{"compound": "an isolated pair of neutral N and Co atoms", "system": "lowest electronic state found, head-on collision, by centre-of-mass energy", "method": "scalar-relativistic MP2", "remark": "not checked against measurements", "closest-approach distance at 30 eV [angstrom]": 0.892, "closest-approach distance at 100 eV [angstrom]": 0.700, "closest-approach distance at 300 eV [angstrom]": 0.536, "closest-approach distance at 1000 eV [angstrom]": 0.3599, "closest-approach distance at 3000 eV [angstrom]": 0.2235}
{"compound": "an isolated pair of neutral Ca and Mn atoms", "system": "lowest electronic state found, head-on collision, by centre-of-mass energy", "method": "scalar-relativistic PBE0", "remark": "not checked against measurements", "closest-approach distance at 1 eV [angstrom]": 2.352, "closest-approach distance at 3 eV [angstrom]": 1.797, "closest-approach distance at 10 eV [angstrom]": 1.434, "closest-approach distance at 30 eV [angstrom]": 1.177, "closest-approach distance at 100 eV [angstrom]": 0.909, "closest-approach distance at 300 eV [angstrom]": 0.694}
{"compound": "an isolated pair of neutral Xe atoms", "system": "lowest electronic state found, head-on collision, by centre-of-mass energy", "method": "scalar-relativistic r2SCAN", "remark": "this method missed its lab check on noble gases' repulsion below 80 eV", "closest-approach distance at 1000 eV [angstrom]": 0.756, "closest-approach distance at 3000 eV [angstrom]": 0.539}
{"compound": "two-atom system of uncharged Si and Ba in free space", "system": "lowest electronic state found, head-on collision, by centre-of-mass energy", "method": "scalar-relativistic LDA", "remark": "not checked against measurements", "closest-approach distance at 1000 eV [angstrom]": 0.563, "closest-approach distance at 3000 eV [angstrom]": 0.3788}
{"compound": "an isolated pair of neutral Pd and Sn atoms", "system": "lowest electronic state found, head-on collision, by centre-of-mass energy", "method": "scalar-relativistic r2SCAN", "remark": "not checked against measurements", "closest-approach distance at 1000 eV [angstrom]": 0.712, "closest-approach distance at 3000 eV [angstrom]": 0.515}
{"compound": "two-atom system of uncharged Cd and I in free space", "system": "lowest electronic state found, head-on collision, by centre-of-mass energy", "method": "scalar-relativistic LDA", "remark": "not checked against measurements", "closest-approach distance at 1 eV [angstrom]": 2.077, "closest-approach distance at 3 eV [angstrom]": 1.965, "closest-approach distance at 10 eV [angstrom]": 1.760, "closest-approach distance at 30 eV [angstrom]": 1.518, "closest-approach distance at 100 eV [angstrom]": 1.236, "closest-approach distance at 300 eV [angstrom]": 0.991}
{"compound": "two-atom system of uncharged As and Cs in free space", "system": "lowest electronic state found, head-on collision, by centre-of-mass energy", "method": "scalar-relativistic r2SCAN", "remark": "not checked against measurements", "closest-approach distance at 1000 eV [angstrom]": 0.675, "closest-approach distance at 3000 eV [angstrom]": 0.4749}
{"compound": "two-atom system of uncharged Li and Ge in free space", "system": "lowest electronic state found, head-on collision, by centre-of-mass energy", "method": "scalar-relativistic LDA", "remark": "not checked against measurements", "closest-approach distance at 1 eV [angstrom]": 1.606, "closest-approach distance at 3 eV [angstrom]": 1.465, "closest-approach distance at 10 eV [angstrom]": 1.172, "closest-approach distance at 30 eV [angstrom]": 0.900, "closest-approach distance at 100 eV [angstrom]": 0.650, "closest-approach distance at 300 eV [angstrom]": 0.4485}
{"compound": "two-atom system of uncharged Cr and La in free space", "system": "lowest electronic state found, head-on collision, by centre-of-mass energy", "method": "scalar-relativistic LDA", "remark": "not checked against measurements", "closest-approach distance at 1000 eV [angstrom]": 0.614, "closest-approach distance at 3000 eV [angstrom]": 0.4411}
{"compound": "an isolated pair of neutral Au and Pb atoms", "system": "lowest electronic state found, head-on collision, by centre-of-mass energy", "method": "scalar-relativistic MP2", "remark": "not checked against measurements; lacks spin-orbit coupling, which matters here", "closest-approach distance at 1 eV [angstrom]": 2.025, "closest-approach distance at 3 eV [angstrom]": 1.946, "closest-approach distance at 10 eV [angstrom]": 1.789, "closest-approach distance at 30 eV [angstrom]": 1.586, "closest-approach distance at 100 eV [angstrom]": 1.322}
{"compound": "an isolated pair of neutral Pd and Re atoms", "system": "lowest electronic state found, head-on collision, by centre-of-mass energy", "method": "scalar-relativistic PBE0", "remark": "not checked against measurements", "closest-approach distance at 300 eV [angstrom]": 0.957, "closest-approach distance at 1000 eV [angstrom]": 0.729, "closest-approach distance at 3000 eV [angstrom]": 0.536}
{"compound": "two-atom system of uncharged Ni and I in free space", "system": "lowest electronic state found, head-on collision, by centre-of-mass energy", "method": "scalar-relativistic CCSD(T)", "remark": "not checked against measurements", "closest-approach distance at 1 eV [angstrom]": 1.801, "closest-approach distance at 3 eV [angstrom]": 1.721, "closest-approach distance at 10 eV [angstrom]": 1.559, "closest-approach distance at 30 eV [angstrom]": 1.350, "closest-approach distance at 100 eV [angstrom]": 1.092}
{"compound": "two-atom system of uncharged In and Tl in free space", "system": "lowest electronic state found, head-on collision, by centre-of-mass energy", "method": "scalar-relativistic Hartree-Fock", "remark": "not checked against measurements", "closest-approach distance at 300 eV [angstrom]": 1.032, "closest-approach distance at 1000 eV [angstrom]": 0.770, "closest-approach distance at 3000 eV [angstrom]": 0.566}
{"compound": "two-atom system of uncharged Zn and Hf in free space", "system": "lowest electronic state found, head-on collision, by centre-of-mass energy", "method": "scalar-relativistic CCSD(T)", "remark": "not checked against measurements; lacks spin-orbit coupling, which matters here", "closest-approach distance at 30 eV [angstrom]": 1.377, "closest-approach distance at 100 eV [angstrom]": 1.097}
{"compound": "two-atom system of uncharged Be and Ta in free space", "system": "lowest electronic state found, head-on collision, by centre-of-mass energy", "method": "scalar-relativistic PBE0", "remark": "not checked against measurements", "closest-approach distance at 300 eV [angstrom]": 0.577, "closest-approach distance at 1000 eV [angstrom]": 0.3846, "closest-approach distance at 3000 eV [angstrom]": 0.2461}
{"compound": "two-atom system of uncharged Zn and Ru in free space", "system": "lowest electronic state found, head-on collision, by centre-of-mass energy", "method": "scalar-relativistic PBE0", "remark": "not checked against measurements", "closest-approach distance at 1000 eV [angstrom]": 0.611, "closest-approach distance at 3000 eV [angstrom]": 0.4384}
{"compound": "two-atom system of uncharged Cr and Hf in free space", "system": "lowest electronic state found, head-on collision, by centre-of-mass energy", "method": "scalar-relativistic MP2", "remark": "not checked against measurements", "closest-approach distance at 300 eV [angstrom]": 0.827, "closest-approach distance at 1000 eV [angstrom]": 0.622, "closest-approach distance at 3000 eV [angstrom]": 0.4494}
{"compound": "two-atom system of uncharged Ga and Pb in free space", "system": "lowest electronic state found, head-on collision, by centre-of-mass energy", "method": "scalar-relativistic LDA", "remark": "not checked against measurements; lacks spin-orbit coupling, which matters here", "closest-approach distance at 1 eV [angstrom]": 1.932, "closest-approach distance at 3 eV [angstrom]": 1.831, "closest-approach distance at 10 eV [angstrom]": 1.641, "closest-approach distance at 30 eV [angstrom]": 1.418, "closest-approach distance at 100 eV [angstrom]": 1.158}
{"compound": "two-atom system of uncharged Li and Cd in free space", "system": "lowest electronic state found, head-on collision, by centre-of-mass energy", "method": "scalar-relativistic r2SCAN", "remark": "not checked against measurements", "closest-approach distance at 1000 eV [angstrom]": 0.328, "closest-approach distance at 3000 eV [angstrom]": 0.1952}
{"compound": "an isolated pair of neutral O and F atoms", "system": "lowest electronic state found, head-on collision, by centre-of-mass energy", "method": "scalar-relativistic ωB97M-V", "remark": "not checked against measurements", "closest-approach distance at 3000 eV [angstrom]": 0.1465}
{"compound": "two-atom system of uncharged Mg and Co in free space", "system": "lowest electronic state found, head-on collision, by centre-of-mass energy", "method": "scalar-relativistic ωB97M-V", "remark": "not checked against measurements", "closest-approach distance at 1 eV [angstrom]": 1.981, "closest-approach distance at 3 eV [angstrom]": 1.739, "closest-approach distance at 10 eV [angstrom]": 1.408, "closest-approach distance at 30 eV [angstrom]": 1.127, "closest-approach distance at 100 eV [angstrom]": 0.871, "closest-approach distance at 300 eV [angstrom]": 0.642}
{"compound": "two-atom system of uncharged Si and Au in free space", "system": "lowest electronic state found, head-on collision, by centre-of-mass energy", "method": "scalar-relativistic CCSD(T)", "remark": "not checked against measurements", "closest-approach distance at 1000 eV [angstrom]": 0.578}
{"compound": "an isolated pair of neutral Ga and Ag atoms", "system": "lowest electronic state found, head-on collision, by centre-of-mass energy", "method": "scalar-relativistic ωB97M-V", "remark": "not checked against measurements", "closest-approach distance at 1000 eV [angstrom]": 0.625, "closest-approach distance at 3000 eV [angstrom]": 0.4527}
{"compound": "an isolated pair of neutral C and Rb atoms", "system": "lowest electronic state found, head-on collision, by centre-of-mass energy", "method": "scalar-relativistic PBE0", "remark": "not checked against measurements", "closest-approach distance at 1000 eV [angstrom]": 0.3898, "closest-approach distance at 3000 eV [angstrom]": 0.2416}
{"compound": "two-atom system of uncharged Sc and Hg in free space", "system": "lowest electronic state found, head-on collision, by centre-of-mass energy", "method": "scalar-relativistic ωB97M-V", "remark": "not checked against measurements", "closest-approach distance at 1 eV [angstrom]": 2.419, "closest-approach distance at 3 eV [angstrom]": 2.116, "closest-approach distance at 10 eV [angstrom]": 1.758, "closest-approach distance at 30 eV [angstrom]": 1.443, "closest-approach distance at 100 eV [angstrom]": 1.129, "closest-approach distance at 300 eV [angstrom]": 0.876}
{"compound": "two-atom system of uncharged In and Bi in free space", "system": "lowest electronic state found, head-on collision, by centre-of-mass energy", "method": "scalar-relativistic PBE0", "remark": "not checked against measurements", "closest-approach distance at 300 eV [angstrom]": 1.039, "closest-approach distance at 1000 eV [angstrom]": 0.777, "closest-approach distance at 3000 eV [angstrom]": 0.571}
{"compound": "an isolated pair of neutral Ar and Nb atoms", "system": "lowest electronic state found, head-on collision, by centre-of-mass energy", "method": "scalar-relativistic LDA", "remark": "not checked against measurements", "closest-approach distance at 1000 eV [angstrom]": 0.552, "closest-approach distance at 3000 eV [angstrom]": 0.3779}
{"compound": "an isolated pair of neutral O and Re atoms", "system": "lowest electronic state found, head-on collision, by centre-of-mass energy", "method": "scalar-relativistic ωB97M-V", "remark": "not checked against measurements; lacks spin-orbit coupling, which matters here", "closest-approach distance at 1 eV [angstrom]": 1.320, "closest-approach distance at 3 eV [angstrom]": 1.284, "closest-approach distance at 10 eV [angstrom]": 1.197, "closest-approach distance at 30 eV [angstrom]": 1.061, "closest-approach distance at 100 eV [angstrom]": 0.865}
{"compound": "two-atom system of uncharged Al and Ta in free space", "system": "lowest electronic state found, head-on collision, by centre-of-mass energy", "method": "scalar-relativistic CCSD(T)", "remark": "not checked against measurements; lacks spin-orbit coupling, which matters here; less sure, as one determinant describes the pair poorly", "closest-approach distance at 1 eV [angstrom]": 1.953, "closest-approach distance at 3 eV [angstrom]": 1.811}
{"compound": "two-atom system of uncharged Br and Re in free space", "system": "lowest electronic state found, head-on collision, by centre-of-mass energy", "method": "scalar-relativistic PBE0", "remark": "not checked against measurements; lacks spin-orbit coupling, which matters here", "closest-approach distance at 1 eV [angstrom]": 1.864, "closest-approach distance at 3 eV [angstrom]": 1.790, "closest-approach distance at 10 eV [angstrom]": 1.637, "closest-approach distance at 30 eV [angstrom]": 1.430, "closest-approach distance at 100 eV [angstrom]": 1.165}
{"compound": "two-atom system of uncharged Si and Br in free space", "system": "lowest electronic state found, head-on collision, by centre-of-mass energy", "method": "scalar-relativistic Hartree-Fock", "remark": "not checked against measurements", "closest-approach distance at 1 eV [angstrom]": 1.744, "closest-approach distance at 3 eV [angstrom]": 1.664, "closest-approach distance at 10 eV [angstrom]": 1.501, "closest-approach distance at 30 eV [angstrom]": 1.283, "closest-approach distance at 100 eV [angstrom]": 0.986, "closest-approach distance at 300 eV [angstrom]": 0.724}
{"compound": "two-atom system of uncharged Mg and Ir in free space", "system": "lowest electronic state found, head-on collision, by centre-of-mass energy", "method": "scalar-relativistic PBE0", "remark": "not checked against measurements", "closest-approach distance at 300 eV [angstrom]": 0.778, "closest-approach distance at 1000 eV [angstrom]": 0.549, "closest-approach distance at 3000 eV [angstrom]": 0.3799}